First-principles data

Formula, Symmetry, System, Theory, Remark, Energy difference ΔE with respect to the unstrained lattice [meV/atom], Average in-plane stress (tensile positive) [GPa]
Ge9Si5, R3m, "+1.6% biaxial strain in the (0001) plane, other dimensions held", GGA-PBEsol, -, 6.605, 2.982
LaBiFe2O6, "R3, rhombohedral", +1.6% biaxial strain in the (0001) plane, GGA-PBEsol, doubtful, 5.198, 4.490